HSE06+D3(BJ) run on Bi2S4Sr3Te2 [R-3m], Cs substitutional on Sr (site 2 of 2), 1 of 9 replaced (remark: doubtful) finished: net spin moment of the cell = 1 μB
TASK run on double perovskite GeLa2MgO6, Sb substitutional on Mg, 1 of 7 replaced finished: net spin moment of the cell = 0.997 μB, largest spin moment on one atom = 0.228 μB
r²SCAN+D3(BJ) run on S10Sn4Ti [P-3m1], In substitutional on Sn (site 2 of 2), 1 of 16 replaced (remark: doubtful) finished: net spin moment of the cell = 0.990 μB
AM05 run on CsAgTeS3 [P21/c], Sb substituting for S (site 3 of 3), 1 in 12 (remark: doubtful) finished: net spin moment of the cell = 0.314 μB, largest spin moment on one atom = 0.074 μB